First-principles data

r²SCAN+rVV10 run on VSiSe3 in R-3 finished: net magnetic moment = 0.00 μB/atom
r²SCAN+rVV10 run on CuAuGeSe3 in Fdd2 finished: theoretical least direct gap = 0.96 eV
HSE06 run on hexagonal BiK18P5 in P-6m2 finished: theoretical least direct gap = 0.74 eV
r²SCAN run on orthorhombic BCoNi (210) surface in Pnma finished: surface energy = 2.35 J/m2
r²SCAN+rVV10 run on monoclinic F8InNb in P2/c finished: volume = 13.9 Å³/atom
r²SCAN+rVV10 run on monoclinic Ga2Te in C2/m finished: formation energy = -0.25 eV/atom
r²SCAN run on 3C-CSi (111) surface (remark: may be polar) finished: surface energy = 4.25 J/m2; vs experiment: CSi (phase not stated): mean surface energy = 2.8 J/m² (ceramic)
r²SCAN run on orthorhombic H6LaY2 in Immm finished: bulk modulus = 77 GPa
r²SCAN run on trigonal CuSe in P-3m1 finished: shear modulus = 23.4 GPa, Young's modulus = 63.5 GPa
r²SCAN run on cubic BaF2 in Fm-3m, (110) surface finished: surface energy = 0.46 J/m2; vs experiment: BaF2 (fluorite, Fm-3m): surface energy = 0.28 J/m² (controlled cleavage)
the relaxation of a second structure type (r²SCAN+rVV10) run on tetragonal CsO2Sc in I-42d finished: theoretical change of the functional's gap to the α-NaFeO2-type form = -1.80 eV, change of volume to the α-NaFeO2-type form = -21.5 %
r²SCAN+U run on rhombohedral Co2FeO6Sb in R3 finished: volume = 10.8 Å³/atom
rev-vdW-DF2 run on rhombohedral Ga2GeSi2Te3 in R3m finished: density = 4.83 g/cm³, energy above competing phases = 50 meV/atom
r²SCAN run on hexagonal KPtRb in P6_3/mmc finished: volume = 31.5 Å³/atom
r²SCAN+U run on GaRhZrO5 in Pbam finished: density = 6.74 g/cm³
r²SCAN run on RbTiCdAs2 in Pnma finished: density = 4.96 g/cm³, energy above competing phases = 175 meV/atom, cohesive energy = 3.02 eV/atom, states at Fermi level = 0.42 per eV per atom
r²SCAN run on tetragonal Cu2LaSi2 in I4/mmm finished: formation energy = -0.61 eV/atom
r²SCAN+rVV10 run on Mg2Cd3S5 in C2/m finished: density = 4.75 g/cm³, energy above competing phases = 43 meV/atom, cohesive energy = 3.41 eV/atom
r²SCAN run on trigonal MgN4Nb2 in P3 finished: formation energy = -1.12 eV/atom
the relaxation of a second structure type (r²SCAN) run on CaCl2 in Pbcn finished: theoretical change of the functional's gap to the rutile form = -0.28 eV, change of volume to the rutile form = 2.5 %
r²SCAN run on hexagonal CrN in P6_3/mmc finished: formation energy = -0.84 eV/atom; vs experiment: CrN (Fm-3m): formation enthalpy = -123 kJ/mol (298 K)
r²SCAN run on trigonal CaCuNiTe3 in P3m1 finished: theoretical band gap = 0.00 eV
r²SCAN run on trigonal As2MnNi2Y in P-3m1 finished: shear modulus = 50 GPa, Young's modulus = 131 GPa
r²SCAN run on Ca2ZrO4 in P21/c finished: shear modulus = 60 GPa, Young's modulus = 156 GPa